Task: estimate the GGA-PBEsol result for Ru₃CoCu₆Al₂ intermetallic (Cm, No. 8) (+4.5% [010] uniaxial strain, lateral dimensions fixed).
Answer: net magnetic moment 0.18 μB/atom